DFT results

1. aqueous [Cr(C6H5O2)(H2O)4]²⁺ ion, octahedral, quartet, ligand bound by 1 phenolic O and 1 phenolic OH, protonated at coordinated phenolic O; ligand, in any protonation state: catecholate: B3LYP-D4/C-PCM with 12 explicit outer waters ⟨r(Cr–O_phenolic)⟩ 1.957 Å, mean bond length from Cr to the ligand's phenolic OH 2.006 Å, average chromium–water bond length 2.006 Å, count of donated hydrogen bonds to outer-sphere water 9, number of hydrogen bonds accepted from outer-sphere water molecules 3